β-Si3N4(0001) slab with surface densities of 6.0 nm⁻² for Cl and 6.0 nm⁻² for NH, reaction Ru(dmbd)(CO)3 → Ru(dmbd)(CO)2* + CO (Ru(dmbd)(CO)3 = tricarbonyl(2,3-dimethylbutadiene)ruthenium), 1.50 nm² periodic slab model | r2SCAN+rVV10 | length of the new Ru-Cl bond in the product 2.70 Å